Computed values

Formula, Symmetry, System, Theory, Remark, ⁹³Nb isotropic hyperfine coupling constant [MHz]
monoclinic zirconia, #14, "Nb–Cl defect pair (Nb_Zr–Cl_O), charge -1, spin 1/2, on the O site with 3 Zr at a mean 2.09 Å, about C1 symmetry, nucleus: Nb with 6 O at 2.12 to 2.34 Å and 1 Cl at 2.39 Å, part of the defect and with the most spin", DFT-HSE06, "transition-metal guests' couplings missed their lab check; much of the isotropic part may be the PAW potential's error; the PAW potential put a test molecule's isotropic part far off; the orbital term is left out, and may be large", -308